First-principles data

initially unterminated α-Al<sub>2</sub>O<sub>3</sub>(0001) carrying O-to-2 F replacements at 5.1 per nm², recoil ejection of AlF from the surface, AlF with its bridging ligands kicked collectively along the outward normal, 2 Al–O + 2 Al–F + 1 F–Al bonds to the surface, Al depth 1.70 Å below the top atom, cell area 1.37 nm², 0 K / r²SCAN / average Al-O bond length to the surface before the kick: 1.79 Å / average Al-F bond length to the surface before the kick: 1.87 Å / F–Al distance (bond to the surface, before recoil): 1.88 Å / d_Al–F (intragroup, before kick): 1.82 Å / summed Bader atomic charges of the moiety before the momentum kick: 1.66 e / net Bader charge of the kicked aluminum atom prior to recoil: 2.52 e